Computed values

Li$_2$SrGa$_2$ (I4/mmm) (+1% biaxial strain in the (001) plane) was studied in PBE, where its min. optical phonon freq. at Γ (imag. as negative) equals 77.32 cm-1.
Within PBE, In$_2$GaN$_3$ (Cmc2$_1$) is found to have a cell length a of 10.39 Å, a unit-cell parameter b of 5.994 Å, a unit cell dimension c of 5.581 Å, a crystal density of 6.523 g/cm^3 and an avg. NN distance r$_{NN}$ of 2.043 Å.